Crystal & Case & Theory & Remark & Result \\
\hline
initially clean Al(110) surface with F at a coverage of 2.2 × 10¹⁴ cm⁻² & recoil ejection of AlF from the surface, outward momentum normal to the surface imparted to the entire AlF moiety, attached via 7 Al–Al bonds with its Al lying 1.67 Å beneath the topmost atom, 0.90 nm² simulation cell, 0 K & r2SCAN+rVV10 on r2SCAN geometries & the same calculation in r2SCAN missed its lab check on differences between elements' cohesive energies & frozen-atom removal energy (to take neutral AlF far away with every atom frozen) 2.44 eV \\
aminated monoclinic HfO2(001), with 3.8 bridging NH2 and 3.8 bridging OH per nm², then modified (added HCl: 1.9 per nm²) & recoil ejection of Cl from the surface, Cl atom 0.96 Å below the topmost atom, with 2 Cl-Hf bonds to the surface, recoil along the outward surface normal, 1.06 nm² cell, 0 K & r2SCAN+rVV10 on r2SCAN geometries & not checked against measurements & frozen-atom removal energy (to take neutral Cl far away with every atom frozen) 5.68 eV \\